r2SCAN gives N on O's site next to Ti on Hf's site in HfSiO4 in I41/amd (charge +1) a Bader charge of O (one atom 3.9 Å from the defect's centre) of -1.48 e, a Bader charge of O (one atom 4.1 Å from the defect's centre) of -1.50 e and a Bader charge of O (one atom 5.4 Å from the defect's centre) of -1.48 e.
r²SCAN on r²SCAN+rVV10 geometries gives a surface O atom (bonded to 2 La, and to W of the adsorbate; 0.2 Å above the adsorbate-free surface's top heavy atom) beside the adsorbed product of the step O-H* + WF6 → O-WF5* + HF on (0001)-oriented hexagonal La₂O₃ with a hydroxylated surface carrying 10.0 OH sites per nm² (adsorbed at an areal density of 0.83/nm²) (remark: one of several forms of this termination; the surface is metastable, as it has a lower form; the product may have lower forms) a Bader charge of O (ground state) of -1.07 e.